Simulation summary

* SiHCl3 on dried a-SiO2, free OH density 1.4 × 10¹⁴ cm⁻², with strained, exposed Si, coverage 0.69 per nm², reacted: split into SiCl3 (on O) and H (on Si), 1 Si-H bond opened: r²SCAN+rVV10 (remark: this method missed its lab check; one small patch, and a learned potential made the glass; the surface is metastable, as it has a lower form; other products may be lower) reactive adsorption energy from the gas (negative if exothermic) -1.85 eV
* ClF3 adsorbed on Si(100)-(2×1), with one F on each dimer atom, coverage 0.85 per nm², reacted: split into Cl (on Si) and 3 × F (on Si), 3 Cl-F bonds opened: RPBE-D3//r²SCAN+rVV10 (remark: not checked against measurements; other products may be lower) reactive adsorption energy from the gas (negative if exothermic) -10.28 eV
* H2O2 adsorbed on bare monoclinic HfO2(-111), coverage 0.76 per nm², reacted: split into O2H (on Hf) and H (on O), 1 O-H bond opened: HSE06-D3//r²SCAN+rVV10 (remark: other products may be lower) reactive adsorption energy from the gas (negative if exothermic) -2.05 eV
* SiMe3(OEt) adsorbed on bare Ru(0001), coverage 0.99 per nm², reacted: split into SiC4H11O (on Ru) and CH3 (on Ru), 1 Si-C bond opened: r²SCAN+rVV10 (remark: this method missed its lab check; other products may be lower) reactive adsorption energy from the gas (negative if exothermic) -1.82 eV
* HI on an a-Al2O3 surface with an OH density of 7.2 nm⁻², coverage 0.90 per nm², reacted: split into I (unbound) and H (on O), 1 I-H bond opened: rev-vdW-DF2//r²SCAN+rVV10 (remark: not checked against measurements; one small patch, and a learned potential made the glass; the surface is metastable, as it has a lower form; other products may be lower) reactive adsorption energy from the gas (negative if exothermic) -1.19 eV
* CH2/β-Si3N4(0001) adsorption system with site densities of 6.0 per nm² for NH2 and 6.0 per nm² for NH, coverage 0.67 per nm², reacted: CH3 (with H from the surface, on N): r²SCAN+rVV10 (remark: not checked against measurements; other products may be lower) reactive adsorption energy from the gas (negative if exothermic) -3.92 eV